crystal; space group; case; method; average hole effective mass (G0W0) [m0]
tetragonal SrHfO3; I4/mcm; -; G0W0 from r2SCAN, with spin-orbit coupling where it matters, averaged at 300 K, over all directions; 1.97
AgZnInSe3; #20; start: r²SCAN, carriers: holes; G0W0 from r2SCAN, with spin-orbit coupling where it matters, averaged at 300 K, over all directions; 0.595
SrSbO2Cl; #63; -; G0W0 from r2SCAN, with spin-orbit coupling where it matters, averaged at 300 K, over all directions; 2.561
CaMg2P2; #164; -; G0W0 from r2SCAN, with spin-orbit coupling where it matters, averaged at 300 K, over all directions; 0.526